1. trigonal MgAl₂C₂ (101̄1) covered by cubic GaP (110): r2SCAN+rVV10 ideal work of separation (W_sep) 0.742 J m⁻², shortest nearest-neighbor distance across the interface 2.05 Å, interface dipole potential 1.02 eV
2. tetragonal ZnF₂ (100) covered by β-Mo₂N (001): r2SCAN+rVV10 shortest nearest-neighbor distance across the interface 2.03 Å, interface dipole potential -1.59 eV
3. Sc2Ti5B8C3 (P3m1): DFT (r2SCAN) D_calc 4.35 g/cc, energy relative to the most stable decomposition products 42 meV atom⁻¹, E_coh 6.73 eV/atom, total DOS at the Fermi energy 0.22 per eV per atom
4. rhombohedral InF₃ (011̄2) covered by hexagonal WN (0001): r2SCAN+rVV10 (remark: this method failed a lab check: work of separation) ideal work of separation (W_sep) 2.39 J m⁻²
5. cubic GaSb (110) covered by hexagonal Ti (0001): r2SCAN+rVV10 (remark: this method failed a lab check: work of separation) ideal work of separation (W_sep) 2.56 J m⁻²
6. P-31m Ta2N(10-10) on Pbcn Mo2C(010): r2SCAN+rVV10 ideal work of separation (W_sep) 6.93 J m⁻², shortest nearest-neighbor distance across the interface 2.13 Å, work function of Ta₂N minus that of Mo₂C -0.184 eV
7. ZrNi₂RuBe₂ intermetallic (Cmmm, no. 65), (131) slab, no spin: DFT (r2SCAN) E_surf 2.45 J m⁻²
8. Pm-3m KMgF3(110) on Pnma SrSnO3(001), fit 3: r2SCAN+rVV10 with HSE06 band edges valence band offset Ev(KMgF₃) − Ev(SrSnO₃) -2.96 eV, conduction band offset Ec(KMgF₃) − Ec(SrSnO₃) 3.27 eV
9. Ca₂BeN₂ (calcium beryllium nitride) (I4/mmm, no. 139): DFT (r2SCAN) magnetic moment 0.00 μB/atom
10. Fm-3m Pt(111) on F-43m ZnS(111)A, fit 3: r2SCAN+rVV10 shortest nearest-neighbor distance across the interface 2.21 Å, interface dipole potential 0.0163 eV
11. Ti on GaP(110): DFT (r2SCAN) interfacial energy -2.14 J m⁻²
12. tetragonal SnO₂ (100)/tetragonal ScVO₄ (110) heterojunction, fit 2: r2SCAN+rVV10 with HSE06 band edges valence band offset Ev(SnO₂) − Ev(ScVO₄) 0.143 eV, conduction band offset Ec(SnO₂) − Ec(ScVO₄) -1.14 eV
13. Fm-3m HgF2(110) on Cmc21 BaZnF4(110): r2SCAN+rVV10 ideal work of separation (W_sep) 0.963 J m⁻², shortest nearest-neighbor distance across the interface 1.95 Å, interface dipole potential -0.830 eV
14. hexagonal NbN (101̄1) covered by hexagonal Co (101̄1), fit 2: r2SCAN+rVV10 ideal work of separation (W_sep) 4.05 J m⁻², shortest nearest-neighbor distance across the interface 2.08 Å, work function of Co minus that of NbN 1.15 eV
15. bilayer with TeO₂ on top of PtO₂: r2SCAN+rVV10 with HSE06 band edges (remark: this method failed a lab check: barrier for holes) valence band offset Ev(PtO₂) − Ev(TeO₂) -1.54 eV
16. monoclinic As₂Te₃ (001)/cubic ZrO₂ (111) heterojunction: r2SCAN+rVV10 with HSE06 band edges valence band offset Ev(As₂Te₃) − Ev(ZrO₂) 3.14 eV, conduction band offset Ec(As₂Te₃) − Ec(ZrO₂) -1.19 eV
17. ferroelectric orthorhombic ZrO₂ (110) covered by cubic ScNiSb (110): r2SCAN+rVV10 ideal work of separation (W_sep) 1.50 J m⁻², shortest nearest-neighbor distance across the interface 1.98 Å, interface dipole potential 1.18 eV
18. scheelite CaWO₄ (001)/monoclinic TaON (100) heterojunction: r2SCAN+rVV10 with HSE06 band edges valence band offset Ev(CaWO₄) − Ev(TaON) -2.27 eV, conduction band offset Ec(CaWO₄) − Ec(TaON) 0.236 eV
19. BiIn₁₅Mg₉N₃₂Sn₇ (Cm, no. 8): hybrid DFT (HSE06) computed energy gap 1.45 eV
20. P-3m1 SnS2(0001) on P213 FeSi(100): r2SCAN+rVV10 with HSE06 band edges valence band offset Ev(SnS₂) − Ev(FeSi) -0.848 eV, conduction band offset Ec(SnS₂) − Ec(FeSi) -0.0203 eV
21. film of hexagonal ScB₂ (101̄1) on tetragonal CuBSe₂ (101): r2SCAN+rVV10 with HSE06 band edges (remark: this method failed a lab check: a barrier's change between two metals on one substrate) electron barrier height 1.56 eV, hole barrier height 0.782 eV
22. monolayer SnS2 on Pb(111): r2SCAN+rVV10 with HSE06 band edges (remark: this method failed a lab check: a barrier's change between two contacts, against spectra) electron barrier height 0.163 eV, hole barrier height 2.30 eV
23. Cd₀.₆₈₇₅Zn₀.₃₁₂₅Se/Zn₀.₁₂₅Mg₀.₈₇₅S₀.₅Se₀.₅ heterojunction on a (001) InP substrate: HSE06 + spin-orbit coupling conduction band offset Ec(Zn₀.₁₂₅Mg₀.₈₇₅S₀.₅Se₀.₅) − Ec(Zn₀.₃₁₂₅Cd₀.₆₈₇₅Se) 1.04 eV, valence band offset Ev(Zn₀.₃₁₂₅Cd₀.₆₈₇₅Se) − Ev(Zn₀.₁₂₅Mg₀.₈₇₅S₀.₅Se₀.₅) 0.942 eV, computed energy gap of Cd0.6875Zn0.3125Se 1.56 eV, computed energy gap of Zn₀.₁₂₅Mg₀.₈₇₅S₀.₅Se₀.₅ 3.54 eV
24. film of fcc Pt (111) on hexagonal BeO (112̄0): r2SCAN+rVV10 with HSE06 band edges (remark: this method failed a lab check: a barrier's change between two metals on one substrate) electron barrier height 5.67 eV, hole barrier height 3.92 eV
25. trigonal MgCl₂ (0001) covered by orthorhombic PtGe (001): r2SCAN+rVV10 shortest nearest-neighbor distance across the interface 3.37 Å, interface dipole potential 0.284 eV
26. Rh on Cd2SeTe(001): DFT (r2SCAN) interfacial energy 0.796 J m⁻²
27. Ir (001) deposited on MgGa₂O₄ (001) (spinel type): r2SCAN+rVV10 interfacial spacing d 2.15 Å
28. film of C15 NdMg₂ (111) on trigonal CaMg₂N₂ (0001): r2SCAN+rVV10 with HSE06 band edges (remark: this method failed a lab check: a barrier's change between two metals on one substrate; 4f levels left out) electron barrier height 1.68 eV, hole barrier height 1.62 eV
29. Ta (110) deposited on Sr-terminated SrHfO₃ (010) (orthorhombic perovskite type): r2SCAN+rVV10 with HSE06 band edges electron barrier height 1.23 eV
30. hexagonal BeO (101̄0) covered by cubic La (100): r2SCAN+rVV10 shortest nearest-neighbor distance across the interface 2.63 Å, interface dipole potential -0.0663 eV
31. P63mc AlN(11-20) on Fm-3m HfO2(110), fit 3: r2SCAN+rVV10 with HSE06 band edges valence band offset Ev(AlN) − Ev(HfO₂) 1.39 eV, conduction band offset Ec(AlN) − Ec(HfO₂) 1.61 eV
32. Ti₄Mn₃Fe₅ intermetallic (P6̄m2, no. 187): DFT (r2SCAN) magnetic moment 0.88 μB/atom